Computed values

Si adatom on WSi2(110) (C11b, Si/W termination), bulk-truncated surface
functional: r²SCAN
remark: not checked against measurements; this ideal face wouldn't be stable in equilibrium
ν0 across [-110] from the Vineyard formula: 15 THz
magnitude of the imaginary phonon frequency at the diffusion saddle point, across [-110]: 3.9 THz